DFT results

compound; symmetry; method; formation energy from the elements [eV atom⁻¹]
CrHF2; I41/amd; r2SCAN+U; -1.92
FeVSiO5; C2/c; PBE+U; -2.45